| Crystal | Symmetry | Case | Functional | Remark | Result |
|---|---|---|---|---|---|
| alpha-cristobalite GeO2 | - | bromine at the oxygen position, 1 out of 16 | PBEsol | - | lattice parameter c 7.654 angstrom; mean distance between the dopant and its 2 nearest neighbours 2.597 angstrom; lattice volume change on a per-atom basis 15.04 % |
| orthorhombic Pb7SSe4Te2 | No. 42 | indium at the lead position (site 3 of 7), 1 out of 14 | r²SCAN | - | lattice parameter c 44.22 angstrom; mean distance between the dopant and its 6 nearest neighbours 3.152 angstrom; lattice volume change on a per-atom basis -0.781 % |
| triclinic Na2MgH4S2O8 | No. 2 | - | r²SCAN+D3(BJ) | doubtful: two programs disagree under rev-vdW-DF2 | lattice parameter c 7.231 angstrom |
| tetragonal Sn2TiO4 | No. 135 | silicon at the tin position, 1 out of 8 | PBEsol | - | lattice parameter c 5.894 angstrom; mean distance between the dopant and its 3 nearest neighbours 1.757 angstrom; lattice volume change on a per-atom basis -3.061 % |
| rhombohedral CdBi2PbO6 | No. 146 | nitrogen at the oxygen position (site 1 of 2), 1 out of 24 | HSE06 | doubtful: the cells may differ in a second way, such as a distortion that only some of them made, so their differences needn't come from the stated change | lattice parameter c 15.25 angstrom; lattice volume change on a per-atom basis 1.494 % |
| paramelaconite (Cu4O3) | - | arsenic at the oxygen position (site 2 of 2), dopant: As, 16.7% | PBEsol | - | lattice parameter c 10.02 angstrom; mean distance between the dopant and its 4 nearest neighbours 2.269 angstrom; lattice volume change on a per-atom basis 5.369 % |
| rhombohedral Mg2ZnWO6 | No. 146 | antimony at the magnesium position (site 2 of 2), 1 out of 8 | r²SCAN | doubtful | lattice parameter c 14.01 angstrom; mean distance between the dopant and its 6 nearest neighbours 2.259 angstrom |
| reidite (ZrSiO4) | I41/a | Se substituting for Si, 1 in 4 | HSE06 | - | lattice parameter c 10.48 angstrom; mean distance between the dopant and its 4 nearest neighbours 1.838 angstrom; lattice volume change on a per-atom basis 3.568 % |
| Sc3GaCN | P-3m1 | Cd substituting for Ga, 1 in 6 | r²SCAN | doubtful: the k-mesh, or the interpolation on it, may be too coarse | lattice parameter c 19.93 angstrom; lattice volume change on a per-atom basis 1.303 % |
| zircon-type ScVO4 | - | germanium at the oxygen position, 1 out of 24 | r²SCAN | - | lattice parameter c 6.485 angstrom; mean shortest interatomic distance from the doping site 1.938 angstrom; lattice volume change on a per-atom basis 4.865 % |
| trigonal LiBaInCl6 | No. 149 | selenium at the chlorine position, dopant: Se, 16.7% | r²SCAN | - | lattice parameter c 5.769 angstrom; mean distance between the dopant and its 2 nearest neighbours 2.738 angstrom; lattice volume change on a per-atom basis -5.034 % |
| tetragonal Ti6In2N | No. 123 | tin at the titanium position (14-fold site), dopant: Sn, 8.33% | r²SCAN | - | lattice parameter c 8.125 angstrom; mean distance between the dopant and its 2 nearest neighbours 2.381 angstrom; lattice volume change on a per-atom basis 3.879 % |